TaSnSe4, sheet, +4.8% biaxial strain in its plane; revPBE; density of states within about 0.2 eV of the Fermi energy 0.295 states/eV per atom
NiSi2 (Fm-3m), at 4 GPa; LDA; density of states within about 0.2 eV of the Fermi energy 0.297 states/eV per atom; mean Fermi speed 6.823 10⁵ m/s
Ni3Al4 (C2/m); PW91; density of states within about 0.2 eV of the Fermi energy 0.505 states/eV per atom
Ag₂CuSn (Pmn2₁), -1.5% biaxial strain in the (001) plane; r2SCAN+SOC; density of states within about 0.2 eV of the Fermi energy 0.252 states/eV per atom
PdNiSi2 (Pmn21), +1% uniaxial strain along [001]; PBEsol (remark: doubtful: the average over energy may be far from the value at the Fermi level itself, and can even change the other way); density of states within about 0.2 eV of the Fermi energy 0.297 states/eV per atom
SrCeCuO4 (I4mm); LAK (remark: doubtful); density of states within about 0.2 eV of the Fermi energy 0.520 states/eV per atom
Ag3In (Pm-3m), on the lattice of Cd3In; WC; density of states within about 0.2 eV of the Fermi energy 0.364 states/eV per atom
Ta₂Nb₂MoC₅ (R-3m), +3% biaxial strain in the (0001) plane, other dimensions held; PBE; density of states within about 0.2 eV of the Fermi energy 0.456 states/eV per atom; total energy per atom referenced to zero strain 42.68 meV/atom; direction-averaged in-plane stress σip (positive for tension) 19.32 GPa
Hf₄CN₂ (I-4m2), -1.6% biaxial strain in the (100) plane; PBEsol; density of states within about 0.2 eV of the Fermi energy 0.517 states/eV per atom; direction-averaged in-plane stress σip (positive for tension) -7.199 GPa
TaC (R3m); optB88-vdW; density of states within about 0.2 eV of the Fermi energy 0.357 states/eV per atom; mean Fermi speed 3.126 10⁵ m/s
Cd₅ZnP₂BiAs (Amm2), +3% biaxial strain in the (001) plane; PBE+D4; density of states within about 0.2 eV of the Fermi energy 0.120 states/eV per atom
CoAuAl₃ (P3m1); r2SCAN; density of states within about 0.2 eV of the Fermi energy 0.216 states/eV per atom
NbWTe₄, 2D sheet; PBEsol; density of states within about 0.2 eV of the Fermi energy 0.717 states/eV per atom
PtCo3Ge2Si2 (Pm); MS2; density of states within about 0.2 eV of the Fermi energy 0.313 states/eV per atom
LaScN₂ (P4/mmm), on the lattice of LaLuN2; r2SCAN (remark: doubtful); density of states within about 0.2 eV of the Fermi energy 0.049 states/eV per atom
TaNb₃VN₅ (Cm), -3.6% biaxial strain in the (001) plane; r2SCAN; density of states within about 0.2 eV of the Fermi energy 0.104 states/eV per atom; total energy per atom referenced to zero strain 66.33 meV/atom; direction-averaged in-plane stress σip (positive for tension) -29.69 GPa
PtIrSi (Pm); RPBE; density of states within about 0.2 eV of the Fermi energy 0.603 states/eV per atom
Pt₂PdNiGe₄ (Pm); PBE; density of states within about 0.2 eV of the Fermi energy 0.308 states/eV per atom
WSe₃ (Pm-3m); LDA; density of states within about 0.2 eV of the Fermi energy 0.684 states/eV per atom; mean Fermi speed 6.201 10⁵ m/s
TiCoNi2Al2 (P3m1), +1% biaxial strain in the (0001) plane; PBE; density of states within about 0.2 eV of the Fermi energy 0.818 states/eV per atom; total energy per atom referenced to zero strain 2.567 meV/atom; direction-averaged in-plane stress σip (positive for tension) 3.461 GPa
CoRuAl2 (P4/mmm); PBE; density of states within about 0.2 eV of the Fermi energy 0.534 states/eV per atom; mean Fermi speed 4.133 10⁵ m/s
FePtGa₂ (P4/mmm); PBEsol (remark: doubtful); density of states within about 0.2 eV of the Fermi energy 0.314 states/eV per atom
Mn6Hg2CN (P4/mmm); PBE; density of states within about 0.2 eV of the Fermi energy 0.658 states/eV per atom; spin polarisation of the electronic states near the Fermi level -40.07 %; largest atomic spin magnetic moment 3.201 μB
RhPd (P4/mmm); rVV10; density of states within about 0.2 eV of the Fermi energy 1.759 states/eV per atom; mean Fermi speed 3.579 10⁵ m/s